First-principles data

At the MS2 level, AlCaGaSe4 in Ama2 (remark: doubtful) shows a directionally averaged hole effective mass (harmonic mean) of 0.649 mₑ.
According to r2SCAN, Li3Se4Ta in P-43m has a directionally averaged hole effective mass (harmonic mean) of 1.632 mₑ.
At the PBEsol level, Cl5CrNa2O in Cm (remark: doubtful) shows a directionally averaged hole effective mass (harmonic mean) of 5.951 mₑ.
According to WC, GeHfO8Si2 in Immm has a directionally averaged hole effective mass (harmonic mean) of 1.494 mₑ.
According to PBEsol, Li9NTe3 in Pm-3m has a directionally averaged hole effective mass (harmonic mean) of 0.493 mₑ, a GH of 27.59 GPa, a VRH Young's modulus of 66.13 GPa, a single-crystal elastic constant C11 of 67.20 GPa and a single-crystal elastic constant C12 of 21.19 GPa.
At the r2SCAN level, SrCaSe4 in P2/c shows a directionally averaged hole effective mass (harmonic mean) of 0.538 mₑ.
At the LDA level, NaAsSe2 in R-3m (remark: doubtful) shows a directionally averaged hole effective mass (harmonic mean) of 0.620 mₑ.
At the HSEsol level, Cl2CoF4Sn in P-1 (remark: doubtful) shows a directionally averaged hole effective mass (harmonic mean) of 3.963 mₑ.
According to PBEsol, C2SiTi in R3m has a directionally averaged hole effective mass (harmonic mean) of 1.357 mₑ, a GH of 63.87 GPa, a VRH Young's modulus of 172.3 GPa, a single-crystal elastic constant C11 of 349.8 GPa and a single-crystal elastic constant C12 of 113.7 GPa.
At the LDA level, B2KLiO4 in I-4 shows a directionally averaged hole effective mass (harmonic mean) of 2.079 mₑ.
At the r2SCAN level, Pb4SnSe2Te3 in R3m shows a directionally averaged hole effective mass (harmonic mean) of 0.155 mₑ.
According to EV93, BiBr4CdCl2In in C2 has a directionally averaged hole effective mass (harmonic mean) of 0.846 mₑ.
At the r2SCAN level, AgCa2Se4Y in P2/m shows a directionally averaged hole effective mass (harmonic mean) of 0.573 mₑ.
According to r2SCAN+D3(BJ), TiSnPtS6 in P3m1 has a directionally averaged hole effective mass (harmonic mean) of 1.459 mₑ.
According to optB88-vdW, CaSSrTe in R3m has a directionally averaged hole effective mass (harmonic mean) of 0.415 mₑ.
According to PBEsol, ScLiSe2 in R3m has a directionally averaged hole effective mass (harmonic mean) of 0.360 mₑ, a single-crystal elastic constant C11 of 90.95 GPa, a single-crystal elastic constant C12 of 28.48 GPa, a single-crystal elastic constant C13 of 19.49 GPa and a single-crystal elastic constant C33 of 95.14 GPa.